At the DFT-r2SCAN level, an In atom (neighbours O at 2.17, 2.17, 2.20, 2.22, 2.29 and 2.31 Å; nearest metal Zn at 3.04 Å; 4.66 Å from the defect) at an O vacancy (charge +1; the missing O was bonded to 1 Ga and 2 Zn; nearest metals Ga at 1.6 Å, Zn at 1.9 Å, Ga at 3.0 Å, Zn at 3.2 Å and Ga at 3.7 Å) in low-density amorphous InGaZnO$_{4}$ (5.53 g/cm³) (remark: not checked against measurements; a learned potential made the glass; this method's Ga and In couplings were 30 to 70% too small in two measured radicals; the isotropic part lacks core polarization; this form is never the stable one in HSE06) shows an A$_{iso}$(¹¹⁵In) of 40.6 MHz, a ¹¹⁵In hyperfine coupling tensor principal component (smallest in magnitude) of 39.9 MHz, a principal ¹¹⁵In hyperfine coupling constant of intermediate magnitude of 40.3 MHz and a principal hyperfine parameter A$_{ii}$ of ¹¹⁵In (largest in magnitude) of 41.6 MHz.
According to PBE0-D3(BJ) on r²SCAN+rVV10 geometries, the reaction Si-O + H2O → Si-OH + H-O of one molecule with one Si-O bond in low-density amorphous form of SiO$_{2}$ (at one 1.63 Å bond picked for a low transition state and for a low product, with the attacked Si bonded to 4 O, and the leaving O to 2 Si at an angle of 160° to the bond) (remark: the same calculation in r2SCAN+rVV10 missed its lab check on reaction energies; the glass is a bond-switching model) has a net reaction energy E$_{rxn}$ (reference: molecule in vacuum and empty glass matrix, negative values favorable) of -0.56 eV.